Computed values

Compound & Symmetry & Case & Functional & Result \\
\hline
wurtzite aluminum nitride & P6$_3$mc, no. 186 & substitutional hafnium impurity at the aluminum site paired with a substitutional yttrium impurity at the aluminum site ($\mathrm{Hf_{Al}}$–$\mathrm{Y_{Al}}$), charge -1, spin 1, about Cs symmetry, nucleus: Al with 4 N at 1.80 to 1.92 Å, 3.27 Å from the atom with the most spin, mean of 2 alike & r2SCAN on HSE06 geometries & e²qQ/h of ²⁷Al -5.16 MHz; local spin population from Voronoi analysis 0.014 electrons \\
α-Al2O3 & R-3c & Ca on Al's site next to F on O's site, charge +1, spin 1/2, about C1 symmetry, nucleus: Al with 6 O at 1.80 to 2.03 Å, 2.0 Å from the atom with the most spin & DFT-HSE06 & e²qQ/h of ²⁷Al 5.06 MHz; electric field gradient asymmetry parameter 0.36; local spin population from Voronoi analysis -0.007 electrons; s-orbital spin population in the atom's PAW sphere -0.002 electrons; PAW-sphere p spin population of the atom -0.003 electrons; d-projected spin magnetization within the atom's PAW sphere -0.002 electrons \\